Simulation summary

Na2PtTe2 in Immm
functional: HSE06+D3
E_form: -0.65 eV/atom

Ca5Ni2In in I4/mcm
functional: DFT-r2SCAN
E_form: -0.22 eV/atom